Fe-Co-Au compound FeCo3Au3 in Cm, uniaxial strain ∥ [100]: -3% by r2SCAN → net spin moment 1.26 μB per atom
manganese aluminum titanium oxide MnAl2TiO6 in R3 by HSE06 (remark: not the ground state) → net spin moment 0.50 μB per atom
Mn2Ir4TlAl in P4/mmm by PBEsol (remark: not the ground state) → net spin moment 0.79 μB per atom
NaLiVF6 in P312 by PBEsol → net spin moment 0.11 μB per atom
barium nickel oxide Ba3NiO4 in R-3c by TASK → net spin moment 0.25 μB per atom
rubidium vanadium fluoride Rb2VF4 in I4/mmm, up-up-down magnetic order by HLE17 → net spin moment 0.14 μB per atom
tungsten titanium oxide WTi3O8 in Immm by PBEsol → net spin moment 0.08 μB per atom
Hf-Fe-Al compound HfFe2Al in P4/mmm, ordered P4/mmm structure with 33% unlike-atom pairs by TM → net spin moment 0.08 μB per atom
Ti-Mo-Co-Al compound TiMoCo8Al2 in P3m1 by r2SCAN → net spin moment 1.12 μB per atom
Co-Cu-Bi compound Co3Cu3Bi2 in Amm2, lattice parameters set to Co3Cu3Sn2 values by PBEsol → net spin moment 0.23 μB per atom
lanthanum titanium aluminum oxide La3TiAl2O9 in P-3m1 by r2SCAN → net spin moment 0.07 μB per atom
Zr2VS4Te2 in Cm, +3% shear strain between [010] and [001] by r2SCAN+D3(BJ) → net spin moment 0.15 μB per atom
yttrium zinc manganese oxide Y2ZnMnO6 in C2/m, FM by HSE06 → net spin moment 0.30 μB per atom
VTiNbS6 in Cm by vdW-DF-cx → net spin moment 0.19 μB per atom
strontium iron molybdenum selenide Sr2FeMoSe6 in Fm-3m by LDA (VWN) → net spin moment 0.41 μB per atom
Ca-Mg-Co compound CaMgCo4 in F-43m, uniaxial strain ∥ [001]: -0.75% by N12 → net spin moment 0.84 μB per atom
ordered MgMnS1.5Se0.5 in R-3m by r2SCAN (remark: not the ground state) → net spin moment 1.25 μB per atom
Fe5Co2Pt in R3m, +3% biaxial strain in the (0001) plane by PBEsol → net spin moment 2.18 μB per atom
CsCl-type cobalt monosilicide in Pm-3m, uniaxial strain ∥ [111]: +0.5% by OFR2 → net spin moment 0.35 μB per atom
GdLuO3 in P63/mmc, on the lattice of GdScO3 by PBEsol → net spin moment 1.40 μB per atom
CeAuOS in Cmme by mBEEF → net spin moment 0.25 μB per atom
sodium iron bromide Na2FeBr4 in Cmmm, up-up-down magnetic order by LDA → net spin moment 0.19 μB per atom
uranium palladium silicide UPd2Si2 in I4/mmm, +3.6% (001) biaxial strain by LDA (VWN) → net spin moment 0.00 μB per atom
Pu-Al compound PuAl2 in P6/mmm by HISS (remark: not the ground state) → net spin moment 1.75 μB per atom
Ba-Co-Cu compound BaCo3Cu2 in P6/mmm by r2SCAN → net spin moment 0.75 μB per atom
Ag-Pr-Bi compound Ag3PrBi2 in P-3m1 by TASK → net spin moment 0.36 μB per atom
tantalum chromium aluminum carbide Ta2Cr2AlC3 in P6_3/mmc, +1% (0001) biaxial strain by LDA → net spin moment 0.12 μB per atom
Sr-Co-Ag compound Sr4CoAg3 in R-3m by LDA (remark: not the ground state) → net spin moment 0.01 μB per atom
Hf-Fe compound Hf3Fe in P4/mmm by MS0 → net spin moment 0.18 μB per atom
Co-Ni-Ru-Al compound Co2NiRuAl4 in Pmm2 by LDA → net spin moment 0.00 μB per atom
rubidium manganese hydride Rb2MnH4 in I4/mmm by LDA (remark: not the ground state) → net spin moment 0.55 μB per atom
Cr3CP in Cmcm, (100)-layered antiferromagnetic order by r2SCAN → net spin moment 0.00 μB per atom